Simulation summary

[DFT-PBEsol] (101) surface of α-cristobalite SiO2 with 4.9 Q³ silanols/nm², band of the Si-O stretch of OH bonded to Si (mixed with the bend of OH bonded to Si; motion of the slab's own bonds; 3 modes per cell) at the reacting site before the step Hf-O-H* + HfCl4 → Hf-O-HfCl3* + HCl (earlier: HfCl4 binds at O-H and loses Cl as HCl, then H2O replaces the grafted group's Cl with OH, releasing HCl (three times)), A_cell = 1.6 nm²: mean length of the stretching bonds = 1.628 Å